Crystal  Symmetry  Theory  Remark  Formation enthalpy [eV per atom]
Hf₃S₄Se₂  Cm  rVV10  -  -1.56
BaSrPd2Al4  Amm2  r2SCAN+SOC  -  -0.65
MgAg₄Zn₂Ga  P4/mmm  HSE06  doubtful: it relaxed to a cell whose proportions differ from the given one's by over 8%  -0.09
LiCu₂SbS₄  I4̄2m  BLYP  -  -0.47